Computed values

Pd12In3Pb (space group Im-3m)
functional: DFT (LDA)
ΔH_mix relative to Pd3In (Pm-3m) and Pd3Pb (Pm-3m): 3.341 meV per atom